## Ir(CH₂CHCH₂)(CH₂CHCH)* → Ir(CH₂CHCH₂)* + CH₂CHCH* on Ir(100)
rev-vdW-DF2 results
Ir-C distance in the transition state (breaking bond): 2.65 Å
magnitude of the transition state's imaginary frequency (rigid slab): 198 cm-1
net Bader charge on the adsorbate in the transition state: -0.10 e
zero-point correction to the forward barrier: -0.02 eV